- Nb1 Ni2 Sb1 (Fm-3m, No. 225): r2SCAN meta-GGA V/N 14.6 Å3/atom
- Ti2 Zr1 (P6/mmm, No. 191): r2SCAN meta-GGA V/N 19.6 Å3/atom
- In2BiAs (P-4m2): r2SCAN+rVV10 V/N 32.7 Å3/atom
- Au2 O4 Zn1 (I4₁/amd, No. 141): r2SCAN+U+rVV10 V/N 13.8 Å3/atom
- Li3Ba2TaN4 (C2/c): r2SCANh V/N 15.4 Å3/atom
- Cu2 Pd1 (I4/mmm, No. 139): r2SCAN meta-GGA V/N 12.6 Å3/atom
- O20 Sn7 Ti3 (Cmmm, No. 65): r2SCAN+rVV10 V/N 11.5 Å3/atom
- Ag1 As1 Ga2 Se2 (I-4m2, No. 119): r2SCAN meta-GGA V/N 24.2 Å3/atom